Calculated properties

Compound; Symmetry; Method; Result
monoclinic Ba2Ru3O8; C2/m; DFT (r2SCAN); "average net Bader charge per Ba atom 1.63 e; average net Bader charge per Ru atom 1.80 e; average net Bader charge per O atom -1.08 e"
monoclinic C7H6Cl2N2O; P2_1/c; r2SCAN+rVV10; "electron density-of-states effective mass 5.4 m_0; conduction band effective density of states N_c at 300 K 3.2e+20 per cm³; energy separation to the next conduction band 0.00 eV; effective mass of holes 9.4 m_0; hole DOS effective mass 9.8 m_0; effective density of states in the valence band at 300 K 7.6e+20 per cm³"
TlAg2CuF6; P-1; r2SCAN+U; largest magnetic moment from the spin density integrated over an atomic sphere 0.78 Bohr magnetons
cubic AuAl7; Fm-3m; DFT (r2SCAN); "intensity reflection coefficient at 450 nm 82 %; intensity reflection coefficient at 550 nm 80 %; intensity reflection coefficient at 633 nm 82 %; intensity reflection coefficient at 650 nm 82 %"
hexagonal Sc6RhSb2; P-62m; DFT (r2SCAN); Fermi-level density of states 0.57 per eV per atom
Cs3AuBrF; P21/m; r2SCAN+rVV10; formation energy -1.6 eV/atom
monoclinic C10H12CdO8; C2/c; r2SCAN+rVV10 shifted to the HSE06 gap; "index of refraction at 589 nm for light polarized perpendicular to the ab-plane 1.66; b-axis refractive index at 589 nm 1.72; refractive index for 589 nm light polarised parallel to the a-axis 1.82"
orthorhombic Sc5As2P2; Cmce; DFT (r2SCAN); "average net Bader charge per Sc atom 1.53 e; average net Bader charge per As atom -1.88 e; average net Bader charge per P atom -1.93 e"
hexagonal La2GaAl2Si; P-6m2; DFT (r2SCAN); "bare intraband plasma frequency ħω_p 3.64 eV; minimum principal-axis bare plasma energy ħω_p,min 3.10 eV; position of the lowest plasmon resonance 13.33 eV; α_s (opaque sample) 49 %; daylight transmittance of a 10 nm film 25 %; bandwidth of hyperbolic dispersion 0.00 eV"
monoclinic HoErY2N4; P2/m; DFT (r2SCAN); average volume per atom 14 Å^3/atom
Cs2Tm2US6; C2/m; r2SCAN+rVV10; "shortest Tm–S distance 2.70 Å; shortest U–S distance 2.71 Å; shortest Cs–S distance 3.47 Å"
trigonal LaGdCu2O4; P-3m1; r2SCAN shifted to the HSE06 gap; "optical absorption edge at 1 μm⁻¹ (direct transitions only) 3.94 eV; calculated absorption onset relative to the band gap 0.08 eV; optical absorption edge at 10 μm⁻¹ (direct transitions only) 4.08 eV; direct absorption coefficient at 589 nm 0.00 per μm; ideal solar cell efficiency for a 0.5 μm thick absorber with direct absorption only 0.1 %"
rhombohedral LaIrP2; R-3m; hybrid DFT (HSE06); calculated electronic band gap 0.0 eV
cubic Rb3Mn4F12; Im-3m; r2SCAN+U; "bare intraband plasma frequency ħω_p 1.80 eV; position of the lowest plasmon resonance 1.33 eV; extent of the optically clear region above the plasmon energy 6.77 eV; α_s (opaque sample) 78 %; daylight transmittance of a 10 nm film 99 %; mean imaginary dielectric constant ε₂ due to interband transitions at wavelengths of 800 to 2500 nm 0.52"
C12H14CaN8; P21/c; r2SCAN+rVV10; "E_above_hull 163 meV atom⁻¹; cohesive energy of the solid 4.89 eV/atom; density 1.47 g/cm^3"
tetragonal Sr2NiIr3Ge4; P-4m2; DFT (r2SCAN); "average net Bader charge per Sr atom 1.40 e; average net Bader charge per Ni atom -0.11 e; average net Bader charge per Ir atom -1.16 e; average net Bader charge per Ge atom 0.19 e"